Formula, Symmetry, Theory, Remark, Result
Bi2NiO6, P42/mnm, Boltzmann equation in r²SCAN, without scattering by electrons or spins, max/min LTC anisotropy at 300 K (DFT-r2SCAN + BTE) 1.04; smallest principal value of the lattice thermal conductivity tensor at 300 K from the Boltzmann transport equation with r²SCAN 9.66 W m-1 K-1; orientationally averaged κ_lat at 300 K from r2SCAN 9.8 W m-1 K-1
Zr8O3N, "C2/m, no. 12", Boltzmann equation in r²SCAN, "without scattering by electrons; metallic, and in good metals electrons carry most of the heat; the lattice part leaves out scattering by electrons, so may be too high", max/min LTC anisotropy at 300 K (DFT-r2SCAN + BTE) 1.23; smallest principal value of the lattice thermal conductivity tensor at 300 K from the Boltzmann transport equation with r²SCAN 13.48 W m-1 K-1; orientationally averaged κ_lat at 300 K from r2SCAN 15.5 W m-1 K-1
MnZn3Se4, "P-43m, no. 215", Boltzmann equation in r²SCAN, without scattering by spins, "max/min LTC anisotropy at 300 K (DFT-r2SCAN + BTE) 1.00; smallest principal value of the lattice thermal conductivity tensor at 300 K from the Boltzmann transport equation with r²SCAN 12.67 W m-1 K-1; isotropic average of the lattice thermal conductivity tensor at 300 K (Boltzmann transport, r2SCAN meta-GGA) 12.67 W m-1 K-1; isotropically averaged lattice contribution to the thermal conductivity for a crystallite size of 20 nm at 300 K (DFT, r2SCAN) 3.13 W m-1 K-1"
Eu2GeS4, P21, Boltzmann equation in r²SCAN, without scattering by spins, max/min LTC anisotropy at 300 K (DFT-r2SCAN + BTE) 1.26; smallest principal value of the lattice thermal conductivity tensor at 300 K from the Boltzmann transport equation with r²SCAN 1.16 W m-1 K-1; orientationally averaged κ_lat at 300 K from r2SCAN 1.28 W m-1 K-1